According to DD-PBE0 on HSE06 geometries, Be on In's site in bixbyite In2O3 [Ia-3] (charge +1, spin 1, on the In site with 6 O at a mean 2.19 Å, about C1 symmetry, nucleus: In with 6 O at 2.11 to 2.25 Å, 2.25 Å from the atom with the most spin) (remark: a lower, rearranged state exists) has an indium-115 quadrupole coupling constant eQV_zz/h of 160 MHz and a site spin magnetisation (Voronoi-cell integration) of -0.005 electrons.

At the HSE06 level, gallium-site sodium in zinc-blende gallium arsenide [F-43m] (net spin 1 μB at charge -1 and 0 μB at charge -2) (remark: from an extrapolated curve; such barriers missed their lab check, and real ones can be far lower) shows a hole capture barrier E_b (classical, CCD, initial charge state q = -2) of 0.10 eV and a ΔE_b for h⁺ capture (Marcus), initial charge state -2 of 0.07 eV.

According to HSE06, the beryllium–vacancy complex (Be_B–V_N) in BN (boron nitride) [F-43m] (charge -1, spin 1/2, about Cs symmetry, nucleus: N with 4 B at 1.54 to 1.57 Å, 4.08 Å from the atom with the most spin, mean of 2 alike) has a ¹⁴N principal hyperfine coupling constant (smallest in magnitude) of 8.82 MHz, a nitrogen-14 hyperfine interaction tensor eigenvalue with the middle absolute value of 8.91 MHz, a largest-magnitude principal component of the nitrogen-14 hyperfine interaction of 12.2 MHz and a part of the ¹⁴N hyperfine constant a_iso due to core-electron spin polarization of -0.75 MHz.

According to PBEsol, the band of the Si-O stretch of OH bonded to Si (mixed with the motion of the slab's own bonds; 2 modes per cell) at the reacting site before the step O-HfCl3* + iPrOH → O-HfCl2(OiPr)* + HCl (earlier: HfCl4 binds at O-H and loses Cl as HCl) on α-cristobalite SiO2(101) surface with 4.9 single silanol groups per nm² (1.6 nm² cell) (remark: such values missed their lab check in r2SCAN+rVV10) has an intensity-weighted average harmonic wavenumber of 969 1/cm.

According to harmonic transition-state theory on RPBE//rev-vdW-DF2, the elementary step CH2CHCHN(CH2)CH2* → CH2NCH2* + CH2CHCH* over the Si termination of NiSi2(111) in the presence of preadsorbed oxygen (7.8 atoms/nm²) (1.15 nm² cell) (remark: the surface itself rearranges; the layer rearranges into a lower form than its reference; an adsorbed state may be short-lived; the layer has a lower arrangement that the search missed; counts from the reactant's rearranged layer; the search may have missed a lower arrangement of the layer; may include a further rebuilding of the surface) has a log10(k_1/s⁻¹), forward step, T = 200 °C of -3.6, a log10(k_1/s⁻¹), forward step, T = 300 °C of -0.6 and a log10(k_1/s⁻¹), forward step, T = 400 °C of 1.5.

At the RPBE on r2SCAN+rVV10 geometries level, (001)-oriented polar orthorhombic Hf0.5Zr0.5O2 (space group Pca2_1) between short-circuited tantalum-terminated TaN(111) electrodes (8 cation planes thick, ordered alloy, rock-salt TaN strained to fit the film, abrupt single-domain model, polarization counted from cubic fluorite, with 1/2 O removed and 1/2 F added for each outermost cation at its top interface, polarized toward the top interface) (remark: the same calculation in HSE06 missed its lab check; an electrode reconstructed) shows an electron Schottky barrier height with polarization pointing away from the interface of 0.73 eV, an n-type Schottky barrier with polarisation pointing towards the interface of 1.40 eV, a hole Schottky barrier height with polarization pointing away from the interface of 3.43 eV and a hole barrier Φ_h at the interface with positive bound polarization charge of 2.76 eV.

At the r2SCAN with HSE06 band edges level, zinc-site lanthanum in MgZnO2 [Pmc2_1] (an ordered alloy, in the growth that favours it most, with chemical potentials relative to the elements of -4.26 eV for La and 0 eV for Zn) (remark: the host itself is unstable; the chemical potentials are unsure; not converged with the cell's size; not checked against measurements) shows a ΔE_f(q = +1) with the Fermi energy at the VBM of -1.49 eV and a defect formation energy at mid-gap of 0.45 eV.

According to PBEsol on HSE06 geometries, gallium-site rhodium in wurtzite gallium nitride (charge 0, spin 1, about C3v symmetry, nucleus: Ga with 4 N at 1.94 to 1.96 Å, 3.22 Å from the atom with the most spin, mean of 3 alike) (remark: the isotropic part lacks core polarization) has an isotropic hyperfine parameter a(⁶⁹Ga) of 22.1 MHz and an anisotropic part (A∥ − a_iso)/2 of the ⁶⁹Ga hyperfine interaction of 1.56 MHz.